DFT results

Calculations on a BaTi₂Bi₂(001) slab (space group I4/mmm) with r²SCAN yield a surface energy of 0.53 J/m².

With r2SCAN+U, we obtain for La₂CuNiO₅ (space group C2/c) a volume of 13.0 Å³ per atom.